Simulation summary

NH2/H-terminated Si(100)-(2×1) (one of each per dimer, all NH2 on the same side of the dimer row), reaction N-H* + Si2Cl6 → N-Si(SiCl3)Cl2* + HCl (first ligand exchange; SiCl3 = trichlorosilyl), 1.18 nm² supercell; transition-state theory on HSE06-D3(BJ)//r²SCAN+rVV10 with a ωB97M-V cluster correction (remark: r2SCAN+rVV10 missed its lab check on barriers; the products lie above the transition state); log10 of the rate constant (s⁻¹) for reaction from the adsorbed state at 300 °C: 10.3; log10 of the rate constant (s⁻¹) for reaction from the adsorbed state at 400 °C: 10.6
pair of neutral Ag and Hg atoms in vacuum, lowest electronic state found, relative to the separated-atom limit; scalar-relativistic LDA (remark: not checked against measurements); pair potential V(r) at r = 2.6 Å: -0.682 eV
gas-phase reaction Pb(OtBu)2 → Pb(OH)(OtBu) + Me2C=CH2; transition-state theory on PBE0-D3(BJ) (remark: not checked against measurements); log10 k∞ (s⁻¹) at 200 °C: -12.5; log10 k∞ (s⁻¹) at 300 °C: -7.9; log10 k∞ (s⁻¹) at 400 °C: -4.6
normal As-As bond close to the interface between Al2O3 and the As-terminated In0.5Ga0.5As(001) surface, 1.2 Å into the In0.5Ga0.5As from interface 2, the lower As-terminated (001) face of In0.5Ga0.5As against Al2O3, at a site bonded to 1 Al + 1 As + 1 Ga + 1 In, Fermi level at the VBM of In0.5Ga0.5As; HISS (remark: one site in one model; includes a wider rearrangement of the stack; not checked against measurements); energy to form charge state +1 from the neutral as-built site: 0.06 eV
a-In–Ga–Zn–O with cation ratio In:Ga:Zn = 5:1:6, O atom (bonded to 1 In and 3 Zn; 3.48 Å from the defect) at an O vacancy (charge +2; the missing O was bonded to 1 In and 3 Zn; nearest metals Zn at 1.8 Å, Zn at 2.4 Å, Zn at 2.5 Å, Zn at 2.9 Å and In at 3.2 Å); r2SCAN (remark: not checked against measurements; a learned potential made the glass; without the cell's charged background, about 0.2 eV higher per unit of positive charge; with the core hole its sign may differ); initial-state O 1s binding energy relative to the average for oxygen in the defect-free film: -0.08 eV; defect-induced initial-state shift in the O 1s binding energy of the same atom: 0.06 eV
V_O near the a-HfO2/a-SiO2 interface, 1.2 Å into the a-HfO2 from interface 1; TASK (remark: one site in one model; shallow levels aren't counted; a nearby site is lower; a lower state of another sort isn't counted; a lower structure may be missing); stable charge state at the a-HfO2 VBM: 2 e; stable charge state with the Fermi level at the conduction band minimum of a-HfO2: 0.00 e
single Mg atom adsorbed on a suspended h-BN monolayer; rev-vdW-DF2; thermodynamically stable charge state with the Fermi level at mid-gap: 0.00 e
Ta(CH2)(CH3)2Cl2 adsorbed on the Si-terminated TaSi2(10-12) surface; rev-vdW-DF2; shortest Ta–Si bond length between adsorbate and surface: 2.78 Å; nearest-neighbour distance from adsorbate Ta to surface Ta: 3.10 Å; shortest C–Si bond length between adsorbate and surface: 1.87 Å; shortest C–Ta bond length between adsorbate and surface: 2.47 Å; shortest H–Ta bond length between adsorbate and surface: 2.04 Å; shortest Cl–Si bond length between adsorbate and surface: 2.21 Å